Calculated properties

vdW-DF2 gives a neutral Ir-on-Ga antisite (10-fold site) in Ga4Ir2Sc (R-3m) (49-atom simulation cell, with respect to the elemental phases) (remark: doubtful: it includes the strain energy of another functional's geometry) a defect formation energy of 0.35 eV.
MACE-MPA-0 (machine-learned potential) predicts that a neutral S vacancy in a sheet of SiS (48-atom cell, Si-rich) has a defect formation energy of 0.96 eV.
LDA gives a neutral Cd-on-Te antisite (next to 6 Pb) in Pb5CdSe3Te3 (P1) (24-atom cell, from the pure elements) a defect formation energy of 1.97 eV.
r²SCAN-L gives a neutral vacancy on the Al sublattice in Al2AsGa2P3 (C2) (32-atom simulation cell, with respect to the elemental phases) (remark: doubtful: it includes the strain energy of another functional's geometry) a defect formation energy of 4.73 eV.
PET-OMat-S (machine-learned potential) predicts that a neutral Ti-on-Sb antisite (site 2 of 2) in Sb5Ti11 (C2) (32-atom host supercell, Sb-rich regime) has a defect formation energy of 2.51 eV.
HSE predicts that a neutral vanadium-on-Al antisite in AlV3Zr2 (R-3m) (24-atom simulation cell, with respect to the elemental phases) (remark: doubtful: it includes the strain energy of another functional's geometry) has a defect formation energy of 0.47 eV.
HSE predicts that a neutral O vacancy (next to 1 Ge and 1 Si) in GeSiO4 (P2221) (24-atom cell, from the pure elements) has a defect formation energy of 4.12 eV.
r²SCAN gives a neutral Al interstitial in AlIn2 (Fddd) (36-atom host supercell, In-rich regime) (remark: doubtful) a defect formation energy of 0.07 eV.
GGA-PBEsol predicts that a neutral vacancy on the Mo sublattice in Ir3Mo2PtW2 (Pmm2) (32-atom simulation cell, with respect to the elemental phases) has a defect formation energy of 3.38 eV.
PET-OMat-S (machine-learned potential) gives a neutral Mg-on-Zr antisite (next to 4 Hf and 8 Zr) in MgHfZr6 (P4/mmm) (32-atom cell, from the pure elements) a defect formation energy of 0.30 eV.
r²SCAN gives a neutral Xe interstitial defect in BrLi10N3 (P-6m2) (28-atom simulation cell, with respect to the elemental phases) a defect formation energy of 3.79 eV.
r²SCAN+rVV10 predicts that a neutral vacancy on the Au sublattice (site 2 of 2) in Au2GaMn (Pmmm) (32-atom simulation cell, with respect to the elemental phases) (remark: doubtful: it includes the strain energy of another functional's geometry) has a defect formation energy of 0.39 eV.